DFT results

When Al2B2SbAs3 in Cm, No. 8 is calculated with HISS, the volume per atom is 19.1 Å^3/atom.
When V2Sn in I4/mmm, No. 139 (-1% (100) biaxial strain) is calculated with r²SCAN+SOC, the near-Fermi-level density of states (DOS, window half-width ≈ 0.2 eV) is 0.625 states/eV per atom, the mean carrier speed at the Fermi energy is 3.347 10⁵ m/s, the strain energy E_s is 2.254 meV atom⁻¹ and the mean in-plane stress σ_∥ (positive = tensile) is -2.396 GPa.
When SrAg2GaGe in Imm2, No. 44 (with the lattice vectors of SrZn2GaGe) is calculated with optB86b-vdW, the near-Fermi-level density of states (DOS, window half-width ≈ 0.2 eV) is 0.368 states/eV per atom.
We ran WC on KHI2 in R-3m, No. 166 and found that its hole eff. mass (directional harmonic avg.) is 1.103 mₑ.